Computed values

| Formula | Space group | Functional | Result |
|---|---|---|---|
| Al2CoHf6 | P-62m | DFT (r2SCAN) | mean atoms-in-molecules (AIM) basin volume for Hf 18.1 Å^3; mean atoms-in-molecules (AIM) basin volume for Co 20.3 Å^3; mean atoms-in-molecules (AIM) basin volume for Al 22.8 Å^3 |
| Lu2Nb2O7 | Fd-3m | DFT (r2SCAN) | mean atoms-in-molecules (AIM) basin volume for Lu 11.6 Å^3; mean atoms-in-molecules (AIM) basin volume for Nb 10.9 Å^3; mean atoms-in-molecules (AIM) basin volume for O 12.6 Å^3 |
| Ag3MgPd12 | P4/mmm | DFT (r2SCAN) | mean atoms-in-molecules (AIM) basin volume for Mg 5.3 Å^3; mean atoms-in-molecules (AIM) basin volume for Pd 16.3 Å^3; mean atoms-in-molecules (AIM) basin volume for Ag 14.8 Å^3 |
| AgCu4Ga3Y2 | P-4m2 | DFT (r2SCAN) | mean atoms-in-molecules (AIM) basin volume for Y 16.1 Å^3; mean atoms-in-molecules (AIM) basin volume for Cu 16.5 Å^3; mean atoms-in-molecules (AIM) basin volume for Ag 20.4 Å^3; mean atoms-in-molecules (AIM) basin volume for Ga 18.0 Å^3 |